Formula, Space group, System, Method, Result
cubic Pt3Rh, Pm-3m, external pressure of 6 GPa, DFT-r2SCAN, lowest optical phonon frequency at Γ (imaginary shown as negative) 132.8 cm⁻¹
rhombohedral Y2LuAlO6, R-3, biaxially strained by +2% in the (10-10) plane, HSE06+BSE, BSE refractive index at 589 nm 2.077
orthorhombic ordered CsBr0.75I0.25, Cmmm, in the Fr4Br3I lattice, DFT-r2SCAN, mean nearest-neighbour distance 3.755 Å; mean distance between the cesium site and the 6 closest atoms 3.797 Å
orthorhombic WIrRh2, Cmcm, -, PET-OMat-S (machine-learned potential), V/N 14.4 Å³/atom